Formula; Space group; System; Functional; Remark; Result; measured
rhombohedral C3I3N3; R-3c, rhombohedral; -; HSE06+D3; -; computed smallest direct gap 3.935 eV; -
orthorhombic Hf2FeIr3; Cmmm, orthorhombic; +0.75% [001] uniaxial strain; r2SCAN; -; "density of states within about 0.2 eV of the Fermi level 0.524 states/eV per atom; spin polarisation near the Fermi level -30.23 %; largest spin moment on one atom 2.652 μB"; -
monoclinic C4H4O2; P21, monoclinic; under biaxial strain of +2% in the (001) plane; r2SCAN+D3(BJ); -; "energy relative to the unstrained cell 0.364 meV/atom; mean in-plane stress, positive in tension 0.279 GPa"; -
MgLa2CoC; P4/mmm; -; r2SCAN; -; "lattice constant a 5.481 Å; lattice constant c 3.651 Å; density 5.648 g/cm³; mean distance to the nearest neighbour 2.485 Å; shortest distance from Mg to its first shell of neighbours 3.293 Å; longest distance from Mg to its first shell of neighbours 4.284 Å"; -
rhombohedral barium titanate; R3m, rhombohedral; -; RPA@r2SCAN; -; formation energy -3.37 eV per atom; BaTiO3 (P4mm): formation enthalpy -1659.8 kJ/mol (298 K)
Cd7SSe4Te2; R-3m; -; MACE-MPA-0 (machine-learned potential); -; "elastic constant C44 23.68 GPa; Poisson's ratio (Hill average) 0.318; longitudinal speed of sound in a polycrystal 3.452 km/s; transverse speed of sound in a polycrystal 1.784 km/s; elastic Debye temperature 204.2 K"; -
monoclinic FePd2PtNi4; Pm, monoclinic; -; PBEsol; doubtful: it relaxed to a cell whose proportions differ from the given one's by over 8%; net magnetic moment 0.82 μB per atom; -
tetragonal Ni6Zn2N; P4/mmm, tetragonal; -; SevenNet-0 (machine-learned potential); -; lowest optical phonon at the zone centre (negative if imaginary) 107.5 cm⁻¹; -
cubic Zn3CuS4; P-43m, cubic; -; v2-sregTM; -; computed band gap 0.00 eV; -
monoclinic AgCdInSe3; Cm, monoclinic; ordered, space group Cm, 57% unlike pairs; TPSSh; -; computed band gap 0.54 eV; -
MgC2; P42/mnm; -; r2SCAN; -; computed band gap 2.82 eV; -
V4MnIr5; P4/mmm; -; PBEsol; -; volume 13.3 Å³ per atom; -
orthorhombic Ni2CuPb; Pmmn, orthorhombic; -; PET-OMat-S (machine-learned potential); -; lowest optical phonon at the zone centre (negative if imaginary) 70.22 cm⁻¹; -
hexagonal Zr4ZnC2Bi; P-6m2, hexagonal; under biaxial strain of -1% in the (10-10) plane; r2SCAN; -; "lattice constant c 14.24 Å; density 7.777 g/cm³; mean distance to the nearest neighbour 2.487 Å; shortest distance from Bi to its first shell of neighbours 3.116 Å; longest distance from Bi to its first shell of neighbours 3.404 Å; strain normal to the (10-10) plane 0.771 %"; -
tetragonal YAu4Li2; I4/mmm, tetragonal; at the lattice parameters of YAu4Ag2; PBEsol; -; "reflectance at 589 nm 56.30 %; refractive index at 589 nm 2.380; extinction coefficient at 589 nm 3.218; refractive index at 193 nm 0.808; extinction coefficient at 193 nm 1.661"; -
rhombohedral Pd3Au2Sn3; R-3m, rhombohedral; -; HSE06; -; "elastic constant C44 35.12 GPa; Poisson's ratio (Hill average) 0.409; longitudinal speed of sound in a polycrystal 3.388 km/s; transverse speed of sound in a polycrystal 1.332 km/s; elastic Debye temperature 169.6 K"; -
tetragonal Rb2VBr5; I4mm, tetragonal; -; WC; -; "spin polarisation near the Fermi level 100 %; largest spin moment on one atom 1.828 μB"; -
orthorhombic V2WO8; Cmm2, orthorhombic; under biaxial strain of -1% in the (001) plane; r2SCAN; -; mean electron effective mass 0.83 electron masses; -
monoclinic C20H18; C2, monoclinic; pressure: 4.5 GPa; rVV10; -; lowest optical phonon at the zone centre (negative if imaginary) 67.67 cm⁻¹; -
orthorhombic zirconium trisulfide (ZrS3); Cmcm, orthorhombic; -; optB86b-vdW; -; volume 21.1 Å³ per atom; -
chalcopyrite zinc silicon arsenide; -; +1.2% [001] uniaxial strain; HSE06; -; "computed smallest direct gap 1.939 eV; hole mass (harmonic mean over directions) 0.250 m_e; energy relative to the unstrained cell 0.757 meV/atom; uniaxial stress, positive in tension 1.018 GPa"; unstrained ZnSiAs2 (I-42d): smallest direct gap 2.13 eV (300 K, A transition, electroreflectance)
trigonal GeGaSbSe; P3m1, trigonal; -; PET-OMat-S+D3(BJ) (machine-learned potential); -; "elastic constant C44 20.04 GPa; Poisson's ratio (Hill average) 0.235"; -
cubic MoCo2Al; Fm-3m, cubic; -; PBEsol; -; "density of states within about 0.2 eV of the Fermi level 1.208 states/eV per atom; mean Fermi velocity 2.054 10⁵ m/s; shear modulus (Hill average) 68.34 GPa; Young's modulus (Hill average) 185.6 GPa; elastic constant C11 251.7 GPa; elastic constant C12 201.4 GPa"; -
epsilon-Au3In; -; under biaxial strain of +2.25% in the (001) plane; r2SCAN; -; "longest distance from In to its first shell of neighbours 3.081 Å; strain normal to the (001) plane -3.390 %"; -